First-principles data

compound & symmetry & system & method & ionization potential (IP) [eV] \\
\hline
Cd3ZnS4 & R3m & (11-20) surface, 6.0 Å film & r²SCAN & 6.15 \\
B$_5$P$_2$AsSb$_2$(100) surface & C2, No. 5 & 7.7 Å thick film & SCAN & 4.98 \\
ZnCd$_2$SeTe$_2$(010) surface & Cmc2$_1$, No. 36 & 7.6 Å thick film & HSE06 & 5.92 \\
YCaO$_4$(010) surface & Cm, No. 8 & 7.5 Å thick film & SOGGA & 4.94 \\